Computed values

tetragonal Mo2VO6 in P4_2/mnm, Va_Mo× defect, 36-atom host supercell, chemical potentials taken from the elemental phases by DFT (LDA) (remark: doubtful: it includes the strain energy of another functional's geometry) -> ΔE_f 3.4 eV
Mg2Sc3Pd3 in P63/mcm, neutral Sc vacancy, 32-atom cell, from the pure elements by DFT-PBEsol -> ΔE_f 2.9 eV
tetragonal Ba2ScPd4Sn3 in P-4m2, Pd_Sn× defect (5-fold site), 30-atom host supercell, chemical potentials taken from the elemental phases by DFT-PBEsol -> ΔE_f 1.5 eV
monoclinic NaAsS2 in Cc, Va_Na× defect, 32-atom host supercell, chemical potentials taken from the elemental phases by hybrid DFT (HSE06) (remark: doubtful: it includes the strain energy of another functional's geometry) -> ΔE_f 3.9 eV
Ti4BN2 in Cmcm, neutral N vacancy, 42-atom cell, from the pure elements by DFT (r2SCAN) -> ΔE_f 4.4 eV
monoclinic ordered Cs1.5K0.5AuP in Pm, Va_P× defect (site 1 of 2), 32-atom host supercell, chemical potentials taken from the elemental phases by r2SCAN+D4 -> ΔE_f 2.9 eV
NiAgCu2 in I4/mmm, neutral Cu-on-Ag antisite, 32-atom cell, from the pure elements by DFT (r2SCAN) -> ΔE_f -0.4 eV
cubic Y4PdGa12 in Im-3m, N_i× defect, 34-atom host supercell, chemical potentials taken from the elemental phases by DFT-PBEsol (remark: doubtful) -> ΔE_f 0.6 eV
triclinic In5AlAs6 in P-1, Va_In× defect (site 3 of 3), 36-atom host supercell, chemical potentials taken from the elemental phases by PET-OMAD-S (machine-learned potential) -> ΔE_f 1.4 eV
rhombohedral ordered GaP0.875As0.125 in R3, Va_P× defect (site 1 of 3), 32-atom host supercell, chemical potentials taken from the elemental phases by DFT (r2SCAN) -> ΔE_f 2.7 eV
Ga4Al4P7As in R3m, neutral Ga vacancy (site 1 of 4), 48-atom cell, from the pure elements by DFT (r2SCAN) -> ΔE_f 4.9 eV
orthorhombic Mg2TiSiN4 in Pmn2_1, Va_Si× defect, 32-atom host supercell, chemical potentials taken from the elemental phases by DFT-PBEsol -> ΔE_f 12.0 eV
tetragonal LaZrGe in P4/nmm, Va_Ge× defect, 24-atom host supercell, chemical potentials taken from the elemental phases by r2SCAN+D3(BJ)+SOC (remark: doubtful: it includes the strain energy of another functional's geometry) -> ΔE_f 3.6 eV
rhombohedral ScCu2InO4 in R-3m, Cu_In× defect, 32-atom host supercell, chemical potentials taken from the elemental phases by DFT-PBEsol -> ΔE_f 2.9 eV
monoclinic europium phosphate, Va_O× defect (site 2 of 4), 24-atom host supercell, chemical potentials taken from the elemental phases by DFT (r2SCAN) -> ΔE_f 4.0 eV
monoclinic YSc3In2N6 in C2, Va_Sc× defect (site 3 of 3), 36-atom host supercell, chemical potentials taken from the elemental phases by PET-OMat-S (machine-learned potential) -> ΔE_f 8.7 eV
monoclinic ordered Ga0.625Al0.375Sb in Cm, Sb_Ga× defect (site 3 of 5), 48-atom host supercell, chemical potentials taken from the elemental phases by DFT-PBEsol -> ΔE_f 1.7 eV
monoclinic ordered Mg0.2Hg0.6Zn0.2Te in Cm, Va_Hg× defect (site 1 of 3), 30-atom host supercell, chemical potentials taken from the elemental phases by DFT (LDA) (remark: doubtful: it includes the strain energy of another functional's geometry) -> ΔE_f 2.1 eV
rhombohedral ordered Mg0.25Cd0.125Zn0.625O in R3m, Cd_i× defect, 48-atom host supercell, chemical potentials taken from the elemental phases by DFT-PBEsol -> ΔE_f 3.2 eV
tetragonal Ni2AuZn in P4/mmm, Zn_Au× defect, 32-atom host supercell, chemical potentials taken from the elemental phases by SevenNet-0 (machine-learned potential) -> ΔE_f -0.6 eV
monoclinic Hf2PdNiSi4 in Pm, Pd_Si× defect (site 3 of 4), 32-atom host supercell, chemical potentials taken from the elemental phases by DFT (r2SCAN) -> ΔE_f 0.3 eV
MoNi7 in Fm-3m, neutral Mo vacancy, 32-atom cell, Ni-rich by DFT (r2SCAN) -> ΔE_f 0.9 eV
hexagonal W2Ru3Co3 in P-6m2, Va_W× defect (site 1 of 2), 24-atom host supercell, chemical potentials taken from the elemental phases by DFT-PBEsol -> ΔE_f 4.0 eV
tetragonal Pt12GaSn3 in P4/mmm, Ga_Pt× defect (site 3 of 5), 32-atom host supercell, chemical potentials taken from the elemental phases by DFT (r2SCAN) -> ΔE_f 0.8 eV
cubic NbOsSb in F-43m, Os_i× defect, 24-atom host supercell, chemical potentials taken from the elemental phases by MS1 (remark: doubtful) -> ΔE_f 3.3 eV
GaBAs2 in P3m1, neutral Ga vacancy (site 1 of 3), 48-atom cell, from the pure elements by DFT-PBEsol (remark: doubtful) -> ΔE_f 1.1 eV
monoclinic ZrCu6Ga6 in C2/m, Va_Ga× defect (site 1 of 3), 26-atom host supercell, chemical potentials taken from the elemental phases by DFT (LDA) (remark: doubtful: it includes the strain energy of another functional's geometry) -> ΔE_f 2.0 eV
hexagonal Y2Co3Ge in P6_3/mmc, Va_Ge× defect, 36-atom host supercell, chemical potentials taken from the elemental phases by DFT-PBEsol (remark: doubtful: the cells may be in different spin or electronic states, so their differences needn't come from the stated change) -> ΔE_f 3.8 eV
orthorhombic CrAu5 in Cmmm, Cr_Au× defect (site 2 of 3), 24-site supercell, μ_Au at the Au-rich limit by DFT-PBEsol (remark: doubtful: the run may have ended in a false, metastable or unconverged electronic or spin state) -> ΔE_f 0.8 eV
NbWMn4 in F-43m, neutral W-on-Mn antisite, 24-atom cell, from the pure elements by PET-OMat-S (machine-learned potential) -> ΔE_f 0.8 eV
orthorhombic ZrSi2C3 in Pmm2, C_Si× defect (site 3 of 3), 24-atom host supercell, chemical potentials taken from the elemental phases by DFT (LDA) (remark: doubtful: it includes the strain energy of another functional's geometry) -> ΔE_f 5.2 eV
ZrReSe4 in P-1, neutral Zr-on-Re antisite, 36-atom cell, from the pure elements by rVV10 (remark: doubtful: the cell isn't fully relaxed) -> ΔE_f -3.1 eV